Simulation summary

## ordered Sn0.5Ge0.125Si0.375 (space group Cm, monoclinic), +1.6% biaxial strain parallel to (001), zero out-of-plane strain
r²SCAN results
⟨dNN⟩: 2.525 Å
minimum distance from Si to its nearest neighbors: 2.384 Å
longest Si–X distance (X = first-shell neighbor): 2.713 Å

## HgB4O7 (space group Cmcm)
DD-r2SCANH results
calculated energy gap: 6.20 eV